{"formula": "HfSeS", "sg": "No. 156", "case": "isolated sheet, thickness of 2 layers", "xc": "LAK", "VBM depth below vacuum [eV]": 6.11}
{"formula": "La2KRbTe4(010) surface", "sg": "No. 12", "case": "film thickness 7.1 Å", "xc": "DFT-PBE", "VBM depth below vacuum [eV]": 4.09}
{"formula": "cubic AlP(110) surface", "case": "film thickness 7.7 Å", "xc": "hybrid DFT (HSE06)", "VBM depth below vacuum [eV]": 6.27}
{"formula": "HgCdSSe(11-20) surface", "sg": "No. 156", "case": "film thickness 8.4 Å", "xc": "DFT (LDA)", "VBM depth below vacuum [eV]": 5.87}
{"formula": "HfO2", "sg": "P42/nmc", "case": "(100) surface, 8.9 Å film", "xc": "DFT (LDA)", "VBM depth below vacuum [eV]": 5.43}
{"formula": "Hf3TiS8", "sg": "P2/m", "case": "sheet, 2 layers", "xc": "r²SCAN+D3(BJ)", "VBM depth below vacuum [eV]": 6.55}
{"formula": "Mo3S4Te2", "case": "neutral missing sulfur atom (site 3 of 4) in a sheet, 27-atom supercell", "xc": "DFT-PBEsol", "remark": "doubtful", "VBM depth below vacuum [eV]": 4.52}
{"formula": "ordered SnS1.5Se0.5", "sg": "No. 11", "case": "isolated sheet, thickness of 2 layers", "xc": "DFT (LDA)", "VBM depth below vacuum [eV]": 6.39}
{"formula": "SnPbO2", "sg": "No. 99", "case": "isolated sheet, thickness of 3 layers", "xc": "hybrid DFT (HSE06)", "remark": "doubtful", "VBM depth below vacuum [eV]": 6.01}
{"formula": "niningerite (MgS)", "case": "(001) surface plane, film thickness 7.8 Å", "xc": "DFT (r2SCAN)", "VBM depth below vacuum [eV]": 5.81}
{"formula": "ordered Hf0.5Ti0.5O2(001) surface", "sg": "No. 4", "case": "film thickness 5.0 Å", "xc": "DFT-PBEsol", "VBM depth below vacuum [eV]": 4.64}
{"formula": "ordered GaTe0.5Se0.5", "case": "isolated sheet", "xc": "SCAN", "remark": "doubtful", "VBM depth below vacuum [eV]": 5.20}